## KCrTe2 (P-3m1)
r2SCAN+rVV10 results
bulk modulus: 38 GPa

## Ti3Cu2P4 (P-3m1)
r2SCAN meta-GGA results
bulk modulus: 142 GPa